Relaxed structures from a DFT study of these cases:
- a Ga vacancy with added 2 H near the interface of Al2SiO5 on GaN(0001)
- a Ga vacancy near the interface of Al2SiO5 on GaN(0001)

They can include metastable forms and reference structures, such as a clean host or a free molecule. Learned potentials proposed many of the starting structures, and made any amorphous part.

A periodic cell (Al30Ga74H6N75O76Si15, charge +2, net moment 1 μB), relaxed in r2SCAN:
276
Lattice="11.4785 0 0 -0.4415 11.47 0 0.5053 -0.5656 23.5528" pbc="T T T"
N 3.617 0.923 0.042
N 8.101 5.541 0.048
N 10.328 7.84 0.048
N 1.04 10.137 0.032
N 0.498 1.665 0.055
N 2.721 3.957 0.099
N 9.423 10.87 0.063
N 4.98 6.276 0.363
Ga 8.505 0.729 0.485
Ga 5.419 1.467 0.498
Ga 7.594 3.717 0.532
Ga 10.717 3.002 0.647
Ga 1.453 5.296 0.645
Ga 9.91 6.001 0.608
Ga 6.794 6.843 0.641
Ga 3.61 7.59 0.572
Ga 5.921 9.841 0.561
Ga 2.843 10.579 0.615
Ga 2.265 2.182 0.7
Ga 4.501 4.438 0.667
Ga 0.614 8.34 0.664
Ga 8.975 9.082 0.694
Ga -0.295 11.38 0.711
N 8.504 0.687 2.47
N 5.427 1.432 2.482
N 7.626 3.736 2.505
N 5.888 9.877 2.521
N 2.316 2.186 2.624
N 10.719 2.979 2.592
N 4.527 4.479 2.619
N 1.454 5.294 2.591
N 9.855 6.038 2.56
N 6.767 6.811 2.599
N 3.638 7.574 2.562
N 0.588 8.335 2.593
N 8.979 9.098 2.614
N 2.786 10.619 2.567
N -0.314 11.374 2.63
Ga 6.753 0.185 3.169
Ga 3.673 0.926 3.207
Ga 8.94 2.464 3.169
Ga 5.874 3.207 3.168
Ga 2.754 3.985 3.217
Ga 11.167 4.763 3.216
Ga 8.086 5.508 3.177
Ga 4.976 6.289 3.165
Ga 1.898 7.061 3.241
Ga 10.298 7.816 3.227
Ga 7.198 8.605 3.203
Ga 4.119 9.357 3.182
Ga 1.03 10.115 3.245
Ga 9.382 10.896 3.215
Ga 0.55 1.694 3.253
N 6.745 0.179 5.133
N 8.946 2.46 5.128
N 5.865 3.221 5.124
N 8.08 5.514 5.132
N 4.979 6.293 5.145
N 7.187 8.604 5.15
N 4.102 9.358 5.142
N 3.654 0.931 5.167
N 0.558 1.691 5.199
N 2.752 3.986 5.168
N 11.166 4.757 5.163
N 1.887 7.058 5.183
N 10.29 7.827 5.176
N 1.014 10.117 5.192
N 9.389 10.888 5.164
Ga 4.534 4.505 5.721
Ga 6.758 6.806 5.71
Ga 11.595 -0.093 5.831
Ga 8.508 0.687 5.791
Ga 5.417 1.448 5.782
Ga 2.327 2.202 5.818
Ga 10.707 2.973 5.787
Ga 7.625 3.729 5.765
Ga 1.447 5.27 5.806
Ga 9.844 6.035 5.776
Ga 3.667 7.569 5.757
Ga 0.575 8.341 5.832
Ga 8.954 9.103 5.795
Ga 5.856 9.869 5.792
Ga 2.778 10.618 5.826
N 8.51 0.683 7.743
N 5.396 1.452 7.734
N 10.706 2.972 7.739
N 7.616 3.728 7.722
N 4.458 4.301 7.653
N 9.841 6.037 7.72
N 6.807 6.827 7.663
N 3.504 7.71 7.682
N 11.579 -0.103 7.796
N 2.309 2.196 7.789
N 1.435 5.275 7.756
N 0.573 8.356 7.79
N 8.942 9.093 7.75
N 5.839 9.87 7.75
N 2.757 10.617 7.796
H 5.869 6.543 7.944
Ga 8.084 5.507 8.319
Ga 6.739 0.194 8.361
Ga 3.651 0.927 8.424
Ga 0.521 1.686 8.403
Ga 8.952 2.462 8.382
Ga 5.869 3.221 8.392
Ga 2.712 3.998 8.427
Ga 11.149 4.751 8.368
Ga 1.859 7.038 8.436
Ga 10.275 7.82 8.376
Ga 7.174 8.613 8.383
Ga 9.362 10.867 8.43
Ga 4.098 9.367 8.471
Ga 0.997 10.135 8.487
H 4.737 6.232 9.493
N 8.059 5.543 10.236
N 6.713 0.219 10.281
N 8.942 2.486 10.34
N 5.81 3.26 10.322
N 11.158 4.75 10.314
N 10.295 7.807 10.31
N 7.135 8.567 10.316
N 3.636 0.914 10.389
N 0.494 1.682 10.363
N 2.725 3.999 10.376
N 1.884 7.055 10.357
N 4.07 9.301 10.41
N 9.303 10.851 10.402
N 4.897 6.256 10.501
N 0.973 10.163 10.499
Ga 2.273 2.191 10.898
Ga 7.596 3.786 10.868
Ga 9.823 6.034 10.866
Ga 6.724 6.78 10.896
Ga 5.844 9.886 10.939
Ga 8.443 0.709 10.979
Ga 5.402 1.451 10.955
Ga 10.692 2.998 10.984
Ga 1.416 5.295 10.986
Ga 0.558 8.324 10.976
Ga 8.911 9.021 11.022
Ga 11.475 -0.074 11.061
Ga 4.48 4.457 11.083
Ga 2.8 10.6 11.13
Ga 3.59 7.564 11.191
H 9.031 8.69 12.505
O 5.972 10.369 12.645
O 7.544 3.82 12.709
O 9.763 5.659 12.703
O 6.794 6.389 12.675
O 8.341 1.071 12.844
O 5.441 1.811 12.807
O 2.217 2.065 12.755
O 0.888 8.177 12.794
O 11.059 0.351 12.905
O 11.086 3.142 12.882
O 4.128 4.146 12.915
O 1.151 5.457 12.867
O 3.267 10.438 12.895
O 3.518 7.11 12.95
Al 7.104 2.248 13.422
Al 0.59 1.755 13.511
Al 11.113 4.816 13.49
Al 8.159 5.429 13.507
Al 3.849 2.222 13.609
Al 2.09 6.666 13.82
Al 9.482 0.153 13.908
O 8.093 10.073 14.05
Si 6.408 10.066 14.133
Si 0.492 8.831 14.225
Al 6.313 7.033 14.287
Si 4.23 4.756 14.444
O 1.284 10.22 14.449
Si 2.828 10.793 14.389
O 10.44 8.916 14.548
O 8.093 7.029 14.603
O 5.884 8.633 14.631
O 3.447 0.891 14.671
O 5.503 5.599 14.85
O 8.691 4.466 14.876
Al 8.781 8.624 14.9
O 7.114 2.325 15.098
O 4.059 3.243 15.13
O 2.877 5.479 15.067
O 1.093 7.545 15.121
O 6.441 -0.314 15.221
O 0.741 1.674 15.181
O 11.159 5.213 15.261
O 9.7 0.695 15.502
O 3.494 10.257 15.846
Si 9.723 4.72 16.011
Al 11.515 6.732 16.467
O 8.501 9.154 16.489
Al 0.961 0.752 16.56
Si 6.632 2.405 16.576
Al 5.519 -0.344 16.667
Al 3.511 2.362 16.7
O 10.051 3.325 16.818
O 5.245 1.514 16.853
O 1.718 3.466 16.874
Al 2.695 5.005 16.901
O 9.668 6.085 16.936
O 0.668 10.51 16.885
Al 9.434 1.342 17.032
O 6.527 3.88 17.164
O 2.599 0.929 17.278
O 1.421 6.153 17.424
Al 2.561 10.6 17.377
O 3.85 6.575 17.475
O 6.729 6.816 17.529
O 11.076 8.096 17.484
O 7.731 1.642 17.59
Al 11.67 3.209 17.639
O 3.896 3.843 17.731
O 11.262 1.372 17.881
Si 8.096 9.696 17.903
O 6.498 10.19 17.891
Si 0.323 9.381 18.019
O 9.351 -0.306 18.235
Al 8.422 6.754 18.167
Si 5.295 6.889 18.214
O 1.969 9.017 18.195
O 4.117 10.776 18.212
Al 2.429 7.298 18.392
Al 5.455 4.015 18.501
O 8.366 8.418 18.894
O 11.317 4.183 19.035
O 4.875 8.189 19.088
Al 5.279 9.886 19.139
Al 10.714 0.148 19.272
O 8.785 5.34 19.273
O 5.37 5.608 19.302
O 11.207 10.185 19.253
O 9.221 2.603 19.428
Al 7.561 1.919 19.454
Si 9.803 4.157 19.621
O 6.147 2.936 19.682
O 2.239 6.931 20.021
O 7.404 0.35 20.23
O 10.693 0.939 20.907
O 5.477 10.005 20.939
Al 5.61 6.017 20.999
O 10.223 3.886 21.246
O 1.765 -0.359 21.295
O 1.442 2.578 21.314
O 2.435 4.707 21.322
O 9.482 7.24 21.28
O 6.396 7.532 21.255
O 3.008 9.112 21.343
O 7.726 2.47 21.379
O 0.323 8.631 21.43
O 8.139 9.815 21.354
Al 9.474 2.228 21.521
O 4.601 2.404 21.459
O 0.457 6.052 21.479
Si 2.441 6.337 21.499
Si 6.875 10.789 21.458
Si 6.15 2.993 21.586
Al 0.538 4.229 21.594
O 4.112 6.71 21.596
Al 8.013 8.102 21.619
Al 4.647 8.5 21.63
Al 0.842 0.999 21.748
O 6.176 4.61 21.72
Al 3.097 3.158 21.803
Si 1.576 9.615 21.807
Si 10.961 7.311 21.85
H 4.076 0.384 22.574
H 8.607 5.013 22.581
H 9.923 10.235 22.596
N 7.225 -0.359 23.237
N 9.5 1.94 23.417
N 2.352 6.528 23.389
N 6.312 2.683 23.465
N 11.731 4.174 23.517
N 7.784 8.022 23.545
N 4.68 8.767 23.521

A periodic cell (Al30Ga74H6N75O76Si15, charge +1, net moment 2 μB), relaxed in r2SCAN:
276
Lattice="11.4785 0 0 -0.4415 11.47 0 0.5053 -0.5656 23.5528" pbc="T T T"
N 3.59 0.924 0.024
N 7.241 8.609 0.039
N 0.996 10.137 0.035
N 0.471 1.665 0.059
N 2.698 3.963 0.083
N 8.077 5.554 0.076
N 10.285 7.847 0.058
N 9.385 10.874 0.074
Ga 8.461 0.725 0.494
Ga 5.386 1.493 0.49
Ga 7.574 3.733 0.539
Ga 3.638 7.535 0.526
Ga 5.851 9.837 0.55
Ga 10.689 3.005 0.641
Ga 4.509 4.515 0.572
Ga 1.416 5.294 0.617
Ga 9.882 6.005 0.597
Ga 6.7 6.83 0.613
Ga 0.586 8.334 0.647
Ga 2.819 10.556 0.579
Ga 2.246 2.191 0.68
Ga 8.942 9.083 0.711
Ga -0.328 11.38 0.712
N 8.474 0.688 2.481
N 5.398 1.445 2.476
N 7.603 3.739 2.51
N 3.618 7.564 2.535
N 5.85 9.886 2.52
N 2.758 10.622 2.548
N 2.295 2.191 2.61
N 10.693 2.98 2.592
N 4.512 4.498 2.553
N 1.427 5.295 2.574
N 9.833 6.04 2.562
N 6.728 6.812 2.581
N 0.563 8.336 2.584
N 8.953 9.102 2.632
N -0.342 11.379 2.633
Ga 5.84 3.226 3.144
Ga 4.949 6.29 3.143
Ga 6.719 0.19 3.161
Ga 3.647 0.926 3.188
Ga 0.531 1.701 3.242
Ga 8.915 2.467 3.166
Ga 2.747 3.996 3.175
Ga 11.145 4.766 3.206
Ga 8.056 5.522 3.158
Ga 1.879 7.061 3.215
Ga 10.276 7.817 3.221
Ga 7.161 8.603 3.18
Ga 4.083 9.349 3.155
Ga 1.007 10.117 3.228
Ga 9.355 10.899 3.217
N 6.724 0.187 5.132
N 8.928 2.464 5.131
N 5.843 3.23 5.111
N 2.739 3.991 5.141
N 8.058 5.518 5.123
N 4.947 6.297 5.133
N 7.161 8.607 5.138
N 4.076 9.363 5.128
N 3.635 0.936 5.156
N 0.542 1.696 5.195
N 11.148 4.759 5.159
N 1.863 7.062 5.168
N 10.269 7.829 5.176
N 0.993 10.121 5.183
N 9.369 10.893 5.168
Ga 4.513 4.509 5.714
Ga 6.72 6.804 5.696
Ga 3.632 7.584 5.734
Ga 11.578 -0.089 5.822
Ga 8.488 0.691 5.787
Ga 5.396 1.458 5.77
Ga 2.313 2.212 5.803
Ga 10.691 2.977 5.782
Ga 7.604 3.735 5.755
Ga 1.434 5.271 5.786
Ga 9.823 6.036 5.766
Ga 0.556 8.344 5.819
Ga 8.928 9.103 5.783
Ga 5.832 9.872 5.774
Ga 2.757 10.625 5.811
N 6.934 6.868 7.621
N 8.502 0.686 7.744
N 5.384 1.463 7.728
N 10.701 2.975 7.739
N 7.61 3.727 7.721
N 4.453 4.31 7.65
N 1.438 5.276 7.745
N 9.846 6.035 7.717
N 3.599 7.617 7.692
N 8.941 9.101 7.745
N 5.825 9.876 7.739
N 11.573 -0.099 7.793
N 2.304 2.2 7.784
N 0.577 8.354 7.781
N 2.752 10.614 7.785
H 4.319 6.944 7.949
Ga 6.726 0.201 8.348
Ga 8.086 5.497 8.328
Ga 3.642 0.922 8.416
Ga 0.518 1.691 8.4
Ga 8.947 2.465 8.38
Ga 5.861 3.232 8.394
Ga 2.713 3.999 8.427
Ga 11.157 4.751 8.367
Ga 1.871 7.046 8.407
Ga 10.278 7.824 8.363
Ga 7.163 8.628 8.382
Ga 4.08 9.356 8.441
Ga 9.358 10.875 8.431
Ga 0.993 10.138 8.476
H 4.843 6.165 9.512
N 8.075 5.54 10.244
N 6.713 0.22 10.27
N 8.949 2.486 10.342
N 5.817 3.26 10.329
N 11.172 4.751 10.317
N 1.899 7.049 10.335
N 10.302 7.808 10.299
N 7.137 8.566 10.309
N 3.639 0.908 10.387
N 0.5 1.687 10.363
N 2.741 4 10.384
N 4.069 9.29 10.387
N 9.309 10.852 10.41
N 4.929 6.239 10.524
N 0.978 10.168 10.489
Ga 2.281 2.19 10.901
Ga 7.605 3.786 10.876
Ga 9.838 6.037 10.869
Ga 6.748 6.781 10.914
Ga 5.84 9.883 10.916
Ga 8.44 0.708 10.977
Ga 5.404 1.449 10.953
Ga 10.7 3.001 10.993
Ga 1.43 5.298 10.992
Ga 0.572 8.322 10.951
Ga 8.914 9.017 11.015
Ga 11.486 -0.069 11.063
Ga 4.492 4.45 11.117
Ga 2.809 10.588 11.129
Ga 3.602 7.552 11.176
H 9.004 8.634 12.49
O 6.011 10.361 12.616
O 7.565 3.828 12.717
O 9.791 5.67 12.709
O 6.841 6.403 12.694
O 8.348 1.082 12.841
O 5.451 1.814 12.805
O 2.231 2.082 12.758
O 0.932 8.174 12.752
O 11.086 0.367 12.912
O 11.1 3.151 12.892
O 1.185 5.441 12.886
O 3.553 7.085 12.937
O 3.305 10.389 12.886
O 4.148 4.144 12.957
Al 7.11 2.253 13.425
Al 0.613 1.772 13.531
Al 11.131 4.822 13.514
Al 8.193 5.426 13.528
Al 3.86 2.218 13.63
Al 2.155 6.624 13.843
Al 9.504 0.175 13.899
O 8.137 10.085 14.017
Si 6.45 10.079 14.106
Si 0.541 8.808 14.186
Al 6.35 7.036 14.306
O 1.328 10.189 14.441
Si 2.871 10.761 14.383
Si 4.282 4.739 14.495
O 10.483 8.877 14.48
O 3.459 0.859 14.636
O 8.125 7.024 14.637
O 5.935 8.647 14.62
O 8.78 4.462 14.88
O 5.567 5.582 14.861
Al 8.83 8.627 14.868
O 7.102 2.407 15.09
O 2.954 5.495 15.136
O 1.147 7.53 15.089
O 6.473 -0.279 15.165
O 0.794 1.737 15.202
O 4.085 3.225 15.166
O 11.202 5.238 15.285
O 9.73 0.758 15.473
O 3.552 10.255 15.848
Si 9.77 4.748 16.05
O 8.617 9.237 16.432
Al 0.09 6.753 16.453
Al 1.066 0.833 16.587
Si 6.674 2.441 16.589
Al 5.612 -0.376 16.659
Al 3.633 2.405 16.797
O 5.309 1.521 16.858
O 10.11 3.368 16.884
O 0.756 10.584 16.877
Al 9.496 1.365 17.024
O 1.775 3.511 17.012
Al 2.776 5.048 17.01
O 9.693 6.112 16.966
O 6.612 3.899 17.226
O 2.693 0.977 17.31
O 1.457 6.188 17.439
O 11.146 8.157 17.402
Al 2.654 10.634 17.395
O 7.778 1.609 17.531
Al 11.715 3.242 17.741
O 3.886 6.614 17.705
O 6.704 6.793 17.729
O 4.016 3.895 17.775
Si 8.139 9.707 17.845
O 6.526 10.135 17.762
O 11.311 1.391 17.898
Si 0.382 9.43 17.974
O 9.363 -0.276 18.241
Al 8.424 6.741 18.235
O 2.017 9.061 18.197
O 4.205 10.808 18.219
Si 5.318 6.908 18.529
Al 2.409 7.337 18.459
Al 5.577 4.093 18.607
O 8.432 8.449 18.838
O 11.314 4.107 19.199
Al 5.437 10.072 19.224
O 11.237 10.193 19.217
Al 10.746 0.148 19.265
O 8.812 5.31 19.276
O 4.961 8.311 19.288
Al 7.54 1.722 19.387
O 9.162 2.541 19.453
O 6.205 2.818 19.643
O 5.392 5.595 19.558
Si 9.745 4.091 19.677
O 7.088 0.076 19.96
O 2.067 6.966 20.061
O 10.679 0.899 20.913
O 5.352 10.027 21.089
O 1.747 -0.371 21.296
O 7.662 1.96 21.349
O 1.416 2.564 21.299
O 10.101 3.815 21.305
O 2.33 4.723 21.302
O 9.389 7.299 21.294
O 6.358 7.495 21.346
O 8.047 9.862 21.343
O 4.611 2.604 21.416
O 0.234 8.646 21.448
O 2.933 9.046 21.36
Al 9.433 2.137 21.542
Si 6.241 2.928 21.511
Al 0.456 4.228 21.546
O 6.7 4.472 21.505
Al 5.676 5.872 21.502
O 0.279 6.019 21.467
Si 2.424 6.349 21.497
O 4.056 6.676 21.508
Al 4.611 8.435 21.518
Si 6.758 10.806 21.477
Al 7.935 8.142 21.684
Al 0.832 0.989 21.755
Al 3.05 3.2 21.785
Si 1.522 9.592 21.808
Si 10.875 7.314 21.85
H 4.046 0.362 22.556
H 8.545 5 22.608
H 9.894 10.234 22.608
N 7.181 -0.342 23.255
N 9.468 1.931 23.436
N 6.316 2.69 23.42
N 2.316 6.521 23.37
N 11.694 4.166 23.503
N 5.478 5.716 23.533
N 4.631 8.737 23.493

A periodic cell (Al30Ga74H6N75O76Si15, charge +1), relaxed in r2SCAN:
276
Lattice="11.4785 0 0 -0.4415 11.47 0 0.5053 -0.5656 23.5528" pbc="T T T"
N 3.593 0.923 0.024
N 7.245 8.608 0.037
N 1 10.136 0.035
N 0.474 1.664 0.057
N 2.701 3.962 0.082
N 8.081 5.554 0.074
N 10.289 7.846 0.057
N 9.389 10.874 0.073
Ga 8.464 0.724 0.492
Ga 5.389 1.492 0.489
Ga 7.578 3.733 0.538
Ga 3.642 7.534 0.524
Ga 5.854 9.836 0.548
Ga 10.692 3.004 0.64
Ga 4.512 4.514 0.571
Ga 1.42 5.293 0.617
Ga 9.885 6.004 0.597
Ga 6.704 6.829 0.613
Ga 0.59 8.333 0.647
Ga 2.823 10.554 0.578
Ga 2.249 2.19 0.679
Ga 8.945 9.082 0.71
Ga -0.324 11.379 0.711
N 8.479 0.687 2.479
N 5.402 1.444 2.475
N 7.607 3.738 2.508
N 3.622 7.562 2.532
N 5.855 9.884 2.519
N 2.763 10.62 2.548
N 2.299 2.189 2.609
N 10.698 2.979 2.591
N 4.516 4.497 2.551
N 1.432 5.293 2.573
N 9.838 6.039 2.561
N 6.733 6.811 2.58
N 0.569 8.334 2.584
N 8.959 9.101 2.63
N -0.336 11.378 2.632
Ga 5.844 3.225 3.142
Ga 4.954 6.289 3.141
Ga 6.723 0.188 3.159
Ga 3.651 0.924 3.187
Ga 0.535 1.699 3.241
Ga 8.919 2.466 3.164
Ga 2.751 3.995 3.174
Ga 11.15 4.765 3.205
Ga 8.061 5.521 3.158
Ga 1.886 7.059 3.214
Ga 10.282 7.816 3.219
Ga 7.168 8.603 3.181
Ga 4.088 9.345 3.154
Ga 1.012 10.115 3.228
Ga 9.36 10.899 3.215
N 6.728 0.185 5.13
N 8.932 2.463 5.128
N 5.847 3.229 5.109
N 2.744 3.989 5.141
N 8.066 5.518 5.122
N 4.963 6.292 5.131
N 7.17 8.607 5.139
N 4.083 9.356 5.128
N 3.639 0.933 5.155
N 0.547 1.695 5.194
N 11.154 4.757 5.158
N 1.872 7.057 5.167
N 10.278 7.829 5.175
N 0.999 10.119 5.184
N 9.375 10.893 5.167
Ga 4.517 4.509 5.712
Ga 6.742 6.808 5.694
Ga 3.652 7.568 5.738
Ga 11.583 -0.09 5.822
Ga 8.492 0.69 5.785
Ga 5.4 1.457 5.768
Ga 2.317 2.209 5.802
Ga 10.695 2.976 5.78
Ga 7.608 3.735 5.752
Ga 1.438 5.269 5.787
Ga 9.831 6.035 5.764
Ga 0.565 8.341 5.819
Ga 8.938 9.105 5.781
Ga 5.838 9.87 5.773
Ga 2.765 10.619 5.81
N 4.451 4.313 7.649
N 8.504 0.687 7.741
N 5.386 1.464 7.726
N 10.7 2.976 7.737
N 7.608 3.732 7.716
N 1.432 5.272 7.746
N 9.836 6.037 7.714
N 6.798 6.827 7.652
N 3.501 7.703 7.667
N 8.936 9.096 7.742
N 5.83 9.874 7.738
N 11.574 -0.099 7.793
N 2.305 2.2 7.782
N 0.571 8.356 7.782
N 2.753 10.619 7.786
H 5.861 6.544 7.935
Ga 6.73 0.201 8.346
Ga 8.079 5.512 8.312
Ga 3.644 0.928 8.417
Ga 0.517 1.691 8.398
Ga 8.946 2.468 8.377
Ga 5.861 3.233 8.391
Ga 2.71 4.001 8.426
Ga 11.147 4.754 8.364
Ga 1.858 7.034 8.424
Ga 10.27 7.822 8.363
Ga 7.167 8.614 8.365
Ga 9.357 10.868 8.425
Ga 4.092 9.362 8.456
Ga 0.993 10.138 8.477
H 4.747 6.215 9.506
N 8.064 5.547 10.232
N 6.71 0.224 10.267
N 8.944 2.49 10.338
N 5.811 3.266 10.325
N 11.164 4.754 10.316
N 1.89 7.05 10.347
N 10.296 7.81 10.298
N 7.133 8.565 10.296
N 3.636 0.913 10.387
N 0.496 1.689 10.361
N 2.732 4.002 10.383
N 4.068 9.296 10.396
N 9.305 10.853 10.406
N 4.903 6.252 10.514
N 0.976 10.169 10.489
Ga 2.276 2.192 10.9
Ga 7.6 3.792 10.869
Ga 9.828 6.039 10.865
Ga 6.731 6.783 10.899
Ga 5.843 9.885 10.913
Ga 8.438 0.712 10.973
Ga 5.402 1.454 10.952
Ga 10.695 3.003 10.99
Ga 1.42 5.297 10.997
Ga 0.562 8.326 10.955
Ga 8.905 9.017 11.011
Ga 11.481 -0.067 11.06
Ga 4.482 4.458 11.108
Ga 2.805 10.594 11.132
Ga 3.591 7.562 11.193
H 8.994 8.638 12.486
O 6.01 10.368 12.612
O 7.56 3.831 12.711
O 9.782 5.672 12.705
O 6.823 6.402 12.679
O 8.346 1.085 12.837
O 5.447 1.818 12.803
O 2.227 2.083 12.757
O 0.922 8.178 12.754
O 11.082 0.368 12.909
O 11.094 3.153 12.89
O 1.177 5.443 12.89
O 3.301 10.391 12.888
O 4.141 4.149 12.951
O 3.545 7.096 12.952
Al 7.107 2.257 13.421
Al 0.608 1.773 13.53
Al 11.12 4.825 13.513
Al 8.182 5.43 13.521
Al 3.856 2.219 13.627
Al 9.499 0.176 13.896
Al 2.146 6.624 13.85
O 8.131 10.087 14.017
Si 6.444 10.082 14.103
Si 0.533 8.812 14.189
Al 6.335 7.039 14.292
O 1.322 10.192 14.444
Si 2.866 10.764 14.385
Si 4.276 4.741 14.49
O 10.475 8.881 14.484
O 3.454 0.861 14.636
O 8.112 7.027 14.621
O 5.926 8.65 14.613
O 8.774 4.467 14.873
O 5.562 5.584 14.856
Al 8.821 8.626 14.864
O 7.099 2.408 15.088
O 2.949 5.495 15.137
O 1.138 7.533 15.092
O 6.467 -0.277 15.164
O 0.788 1.736 15.201
O 4.082 3.227 15.162
O 11.196 5.24 15.284
O 9.725 0.757 15.47
O 3.547 10.257 15.849
Si 9.762 4.75 16.046
O 8.607 9.226 16.432
Al 0.083 6.754 16.456
Al 1.061 0.83 16.584
Si 6.67 2.441 16.586
Al 5.608 -0.374 16.659
Al 3.627 2.405 16.793
O 5.304 1.522 16.855
O 10.104 3.367 16.876
O 0.751 10.581 16.878
Al 9.492 1.366 17.02
O 1.773 3.511 17.006
Al 2.773 5.048 17.009
O 9.686 6.114 16.962
O 6.609 3.899 17.223
O 2.688 0.977 17.308
O 1.453 6.188 17.438
O 11.141 8.156 17.409
Al 2.649 10.634 17.397
O 7.774 1.609 17.528
Al 11.71 3.242 17.731
O 3.884 6.615 17.705
O 6.7 6.793 17.73
O 4.013 3.894 17.773
Si 8.134 9.705 17.844
O 6.521 10.135 17.761
O 11.306 1.391 17.893
Si 0.379 9.429 17.977
O 9.36 -0.278 18.236
Al 8.42 6.742 18.235
O 2.014 9.061 18.199
O 4.202 10.809 18.22
Si 5.315 6.908 18.53
Al 2.406 7.337 18.459
Al 5.574 4.092 18.605
O 8.427 8.45 18.84
O 11.312 4.109 19.187
Al 5.435 10.073 19.224
O 11.235 10.195 19.219
Al 10.742 0.149 19.262
O 8.811 5.31 19.275
O 4.959 8.31 19.29
Al 7.54 1.722 19.385
O 9.162 2.542 19.45
O 6.205 2.818 19.641
O 5.389 5.593 19.557
Si 9.746 4.092 19.672
O 7.089 0.076 19.958
O 2.069 6.965 20.061
O 10.68 0.899 20.91
O 5.355 10.027 21.088
O 1.749 -0.372 21.296
O 7.663 1.96 21.347
O 1.418 2.563 21.298
O 10.106 3.814 21.3
O 2.333 4.722 21.303
O 9.393 7.299 21.293
O 6.362 7.495 21.343
O 8.049 9.862 21.342
O 4.613 2.602 21.415
O 0.238 8.645 21.447
O 2.936 9.046 21.359
Al 9.434 2.137 21.539
Si 6.243 2.927 21.51
Al 0.459 4.227 21.549
O 6.702 4.471 21.503
Al 5.678 5.871 21.501
O 0.281 6.017 21.466
Si 2.428 6.348 21.497
O 4.059 6.675 21.508
Al 4.614 8.434 21.515
Si 6.761 10.806 21.476
Al 7.938 8.142 21.681
Al 0.833 0.988 21.753
Al 3.052 3.199 21.785
Si 10.879 7.313 21.85
Si 1.525 9.591 21.808
H 4.049 0.36 22.556
H 8.549 5.001 22.606
H 9.899 10.233 22.606
N 7.184 -0.342 23.253
N 9.471 1.931 23.433
N 6.319 2.689 23.419
N 2.319 6.52 23.369
N 11.697 4.166 23.503
N 5.482 5.715 23.532
N 4.635 8.736 23.491
